{"formula": "Pb2BiNbO6", "sg": "P4/mmm", "case": "on the lattice of Ba2BiNbO6", "xc": "RPBE", "density of states within about 0.2 eV of the Fermi level [states/eV per atom]": 0.143}
{"formula": "Y2CaSe4", "sg": "Fd-3m, No. 227", "xc": "HSE", "calculated smallest direct gap [eV]": 3.112}
{"formula": "WVO4", "sg": "Cmmm", "xc": "GGA-PBE", "density [g/cm³]": 7.614, "mean distance to the nearest neighbour [Å]": 1.966, "lattice constant a [Å]": 6.644, "lattice constant b [Å]": 6.852, "lattice constant c [Å]": 2.862, "mean distance from the V site to its 6 nearest neighbours [Å]": 1.990}
{"formula": "KEuAu2As2", "sg": "P-3m1", "xc": "GGA-PBEsol", "formation energy [eV/atom]": -0.69}
{"formula": "Ge2SbGaTe5", "sg": "P3m1, No. 156", "case": "-1.2% biaxial strain in the (0001) plane", "xc": "rev-vdW-DF2", "volume [Å³/atom]": 28.1}
{"formula": "TiNbRh4", "sg": "F-43m, No. 216", "xc": "GGA-PBEsol", "remark": "doubtful", "density of states within about 0.2 eV of the Fermi level [states/eV per atom]": 1.440}
{"formula": "ordered Zr0.5Ti0.5TaSi2", "sg": "Pmm2, No. 25", "xc": "DFT-LDA", "remark": "doubtful: it includes the strain energy of another functional's geometry", "formation energy [eV/atom]": -0.45}
{"formula": "Ag2In", "sg": "Cm, No. 8", "case": "+1.2% biaxial strain in the (001) plane", "xc": "r²SCAN", "longest distance from In to its first shell of neighbours [Å]": 3.190, "strain normal to the (001) plane [%]": -1.190}
{"formula": "CaSrTi2O6", "sg": "Pmm2", "xc": "r²SCAN", "remark": "doubtful", "hole mass (harmonic mean over directions) [m_e]": 1.339}
{"formula": "ordered HfW0.5Mo1.5N3", "sg": "P3m1, No. 156", "case": "at 2 GPa", "xc": "TPSS", "density of states within about 0.4 eV of the Fermi level [states/eV per atom]": 0.354}
{"formula": "CoNiGeSi", "sg": "Pmm2, No. 25", "xc": "GGA-PBEsol", "longest distance from Ge to its first shell of neighbours [Å]": 2.930}
{"formula": "hexagonal TiB2", "xc": "GGA-PBE", "remark": "doubtful", "Drude plasma energy (mean over directions) [eV]": 3.550, "Drude plasma energy (in the basal plane) [eV]": 3.639}
{"formula": "As2SiTeO8", "sg": "Pm, No. 6", "xc": "WC", "hole mass (harmonic mean over directions) [m_e]": 0.716}
{"formula": "MoNiSi", "sg": "F-43m, No. 216", "xc": "DFT-LDA", "magnetic moment [μB/atom]": 0.32}
{"formula": "ordered HfPtS0.5Se3.5", "sg": "P3m1, No. 156", "xc": "optB86b-vdW", "density of states within about 0.4 eV of the Fermi level [states/eV per atom]": 0.159}
{"formula": "Ti3Co3Ge2Si", "sg": "P-6", "xc": "r²SCAN", "volume [Å³/atom]": 13.2}
{"formula": "HfSeTe", "sg": "P3m1, No. 156", "case": "+3% uniaxial strain along [11-20], other dimensions held", "xc": "PBE+D3(BJ)", "mean distance to the nearest neighbour [Å]": 2.755, "shortest distance from Hf to its first shell of neighbours [Å]": 2.658, "longest distance from Hf to its first shell of neighbours [Å]": 2.896}
{"formula": "ordered Sc0.5Ga0.5N", "sg": "R-3m, No. 166", "case": "-0.5% biaxial strain in the (10-10) plane", "xc": "r²SCAN", "energy relative to the unstrained cell [meV/atom]": 0.777, "mean in-plane stress, positive in tension [GPa]": -2.209}
{"formula": "BaPb3Al2Ta2O12", "sg": "I4mm, No. 107", "xc": "r²SCAN", "volume [Å³/atom]": 12.4}
{"formula": "Nb3Rh", "sg": "Pm-3n, No. 223", "case": "-1.5% uniaxial strain along [110]", "xc": "GGA-PBE", "density of states within about 0.2 eV of the Fermi level [states/eV per atom]": 0.771, "energy relative to the unstrained cell [meV/atom]": 2.690, "uniaxial stress, positive in tension [GPa]": -3.076}
{"formula": "LiMnVF6", "sg": "P42nm, No. 102", "case": "-1.5% biaxial strain in the (110) plane", "xc": "GGA-PBEsol", "magnetic moment [μB/atom]": 0.78}
{"formula": "Hf3ZrO8", "sg": "Amm2", "case": "+1.6% uniaxial strain along [100]", "xc": "optB88-vdW", "remark": "doubtful", "hole mass (harmonic mean over directions) [m_e]": 1.228}
{"formula": "AuI", "case": "two-dimensional (2D) nanosheet", "xc": "PBE0@PBE", "calculated smallest direct gap [eV]": 3.920}
{"formula": "ordered Sn0.25Si0.25Ge0.5", "sg": "P3m1, No. 156", "case": "+1.5% uniaxial strain along [1-100]", "xc": "GGA-PBE", "mean transverse strain [%]": -0.309}